Computed values

Within rVV10, tetragonal CdCoSe2 (P-4m2) (remark: not the ground state; without LO-TO splitting) is found to have a highest-frequency Γ mode without LO–TO splitting of 192 cm^-1.